r2SCAN+rVV10 gives an N atom (in a molecule with no bond to the surface; bonded to 2 C and Ti; accepting an H bond from N; one of 4 alike) of intact adsorbed Ti(NMe2)4 on β-Si3N4(0001) termination carrying 6.0 NH2 + 6.0 NH per nm² (θ = 0.67 nm⁻²) an interatomic distance between bonded N and C atoms of 1.45 angstrom, an interatomic distance between bonded N and Ti atoms of 1.92 angstrom, a H-to-acceptor distance in the hydrogen bond received from nitrogen of 2.32 angstrom and a height above the topmost non-hydrogen atom of the adsorbate-free surface of 3.0 angstrom.
r2SCAN+rVV10 predicts that an N atom (in C4H13N2Si; bonded to 2 C and Si; accepting an H bond from N; one of 2 alike) of the adsorbed product of the step N-H* + SiH(NMe2)3 → N-SiH(NMe2)2* + HNMe2 on AlN(10-10) with one NH2 on each surface Al atom and one H on each surface N atom (θ = 1.08 nm⁻²) (remark: the product may have lower forms) has an interatomic distance between bonded N and C atoms of 1.45 angstrom, an interatomic distance between bonded N and Si atoms of 1.73 angstrom, a H-to-acceptor distance in the hydrogen bond received from nitrogen of 2.37 angstrom and a height above the topmost non-hydrogen atom of the adsorbate-free surface of 2.5 angstrom.